4H-silicon carbide (P6_3mc), F-vacancy pair (F_C–Vac_Si), 4H polytype, charge -2, spin 1/2, on the hexagonal site of Si and the quasi-cubic site of C, about C1 symmetry, nucleus: C with 3 Si at 1.79 to 1.80 Å, 3.38 Å from the atom with the most spin | DFT-HSE06 | principal ¹³C hyperfine value (smallest in size): 16.8 MHz | principal ¹³C hyperfine value (middle in size): 17.1 MHz | principal ¹³C hyperfine value (largest in size): 31.1 MHz | core-polarization part of the isotropic ¹³C hyperfine coupling: -4.85 MHz